Cs2Ca(TeO3)2 [R-3m] was studied in r2SCAN shifted to the HSE06 gap, where its n(0) equals 1.82, its ε_inf equals 3.31, its n(589 nm) equals 1.86, its zero-frequency electronic birefringence Δn(0) equals 0.125, its birefringence at 589 nm equals 0.141 and its Abbe's number equals 30.
Ca3Mg2In9 [Immm] was studied in r2SCAN meta-GGA, where its G-modulus equals 18.0 GPa, its Young's modulus E equals 47.5 GPa, its ν equals 0.32, its density ρ equals 5.47 g cm⁻³, its bulk modulus (K) equals 43.7 GPa and its elastic anisotropy index Aᵁ equals 0.32.
Y2AgSn [P21/m] was studied in r2SCAN meta-GGA, where its 4d-projected local density of states at the Fermi level per eV per yttrium atom equals 0.66, its 4d-projected local density of states at the Fermi level per eV per silver atom equals 0.043, its 5s-projected local density of states at the Fermi level per eV per tin atom equals 0.009 and its 5p-projected local density of states at the Fermi level per eV per tin atom equals 0.11.
Tl2ReBr2Cl4 [I4/mmm] was studied in r2SCAN+rVV10, where its maximum local spin magnetic moment μ_spin within a sphere equals 1.78 μ_B.
PdPt2B [Cmcm] was studied in r2SCAN meta-GGA, where its interband ε2 at 3 eV equals 14 and its interband ε2 at 5 eV equals 7.6.
Li4Mn3Fe3Sb2O16 [P1] was studied in r2SCAN+U, where its effective electron mass at 11° to the a* axis equals 2.6 m0, its me* at 10° from b equals 5.8 m0 and its electron effective mass at 3° from c* equals 39 m0.
Within r2SCAN+rVV10, Cr2Te2ICl [Pmm2] is found to have a cell volume per atom of 27.3 Å^3/atom.
Hf2Mn3Ge [R-3m] was studied in r2SCAN meta-GGA, where its Ge 4p orbital occupancy per atom equals 3.2 and its centroid of the occupied Ge 4p PDOS (EF = 0) equals -3.89 eV.
Ba3Cr2NpO9 [P-3m1] was studied in r2SCAN+U, where its nearest-neighbour bond length d(Cr–O) equals 1.98 Å, its nearest-neighbour bond length d(Np–O) equals 2.07 Å and its nearest-neighbour bond length d(Ba–O) equals 2.76 Å.
Within r2SCAN meta-GGA, TlSc(SO4)2 [P-3m1] is found to have a S-site Vzz of -3.39 ×10²¹ V/m², a ηQ(S) of 0.00, a size of the S NMR quadrupolar coupling CQ of 5.68 MHz and a S NQR frequency ν_NQR (highest line) of 2.84 MHz.
ZrIrSn [F-43m] was studied in r2SCAN meta-GGA, where its nearest-neighbour bond length d(Ir–Sn) equals 2.76 Å and its nearest-neighbour bond length d(Zr–Ir) equals 2.76 Å.
Sc2CuAg3 [P4mm] was studied in r2SCAN meta-GGA, where its nearest-neighbour bond length d(Sc–Ag) equals 2.76 Å, its nearest-neighbour bond length d(Sc–Cu) equals 2.81 Å, its nearest-neighbour bond length d(Cu–Ag) equals 2.82 Å and its smallest silver–silver separation d_min equals 2.88 Å.
CaZr4N6 [Cmcm] was studied in r2SCAN meta-GGA, where its cell volume per atom equals 13.0 Å^3/atom.
C14H26Cu2N4O10 [P-1] was studied in r2SCAN+rVV10, where its VB effective density of states at 300 K equals 3.2e+20 per cm³, its energy separation to the next valence band of the same spin equals 0.43 eV and its depth of the opposite-spin valence-band top below the VBM equals 0.19 eV.
Within r2SCAN meta-GGA, RhPd2Be3 [P4/mmm] is found to have a CIELAB lightness L* of 79, an a* coordinate in CIELAB color space of 0.00, a b* of 2 and a C*ab of 2.
Rb2TlNpF8 [I-4m2] was studied in r2SCAN+U, where its Rb 4p orbital occupancy per atom equals 6.0, its Rb 4p-band center vs. VBM (occupied states) equals -7.94 eV, its Tl 6s orbital occupancy per atom equals 1.9, its Tl 6s-band center vs. VBM (occupied states) equals -1.69 eV, its Tl 6p orbital occupancy per atom equals 0.4 and its Tl 6p-band center vs. VBM (occupied states) equals -3.13 eV.